Simulation summary

Q: What does r²SCAN+D3(BJ) give for ZrS2O6 (space group P-3m1)?
A: The mean atomic volume is 14.6 Å3/atom.

Q: What does hybrid DFT (HSE06) give for NaAgTlAlS4 (space group I-4)?
A: The mean atomic volume is 24.5 Å3/atom.